Formula  Space group  Case  Method  Remark  Surface formation energy [J/m^2]
MgRh2Ni  I-4m2  (100)-oriented surface, thickness t = 7.5 Å  LDA  doubtful: it includes the strain energy of another functional's geometry  2.1